Formula, Symmetry, Method, Result
CoNi₃F₈, #21, r2SCAN+U, NN Ni–F separation 2.00 Å; NN Co–F separation 2.04 Å
InNb₄B₂P, #187, DFT (r2SCAN), modulus of elasticity in shear 107 GPa; elastic modulus (E) 266 GPa; Poisson ratio (ν) 0.24; theoretical density 7.27 g/cm^3; bulk modulus B 173 GPa; universal elastic anisotropy index 0.23
hureaulite (Mn₅(HPO₄)₂(PO₄)₂·4H₂O), -, r2SCAN+U, Weiss temperature θW -20 K
Sr₄Al₆O₁₆S, #217, DFT (r2SCAN), Bader volume averaged over Sr sites 18.8 Å^3; Bader volume averaged over Al sites 3.5 Å^3; Bader volume averaged over S sites 3.6 Å^3; Bader volume averaged over O sites 19.8 Å^3